Computed values

suspended 6-cation-layer-thick TiO2 membrane cut parallel to the (112) plane of anatase (I41/amd), with 3 HF taken up on each face per 29 Å² cell
functional: r2SCAN+rVV10
remark: not checked against measurements; these methods wrongly put other TiO2 phases below rutile
total energy referenced to the bulk P42/mnm rutile phase and isolated HF molecules (T = 0 K): -323.2 meV per cation
energy of the bulk counterpart above bulk rutile (P42/mnm): -4.3 meV per cation